Computed values

[DD-PBE0 on HSE06 geometries] β-Ga2O3 (space group C2/m), Be on Ga's site next to F on O's site, charge +1, spin 1/2, on the Ga site with 4 O at a mean 1.84 Å and the O site with 3 Ga at a mean 1.91 Å, about C1 symmetry, nucleus: Ga with 4 O at 1.81 to 1.93 Å, 1.93 Å from the atom with the most spin (remark: the isotropic part lacks core polarization): isotropic hf interaction constant a of ⁶⁹Ga = -67.6 MHz, Ga-69 dipolar hyperfine constant A_dip (A∥ = A_iso + 2A_dip) = -1.26 MHz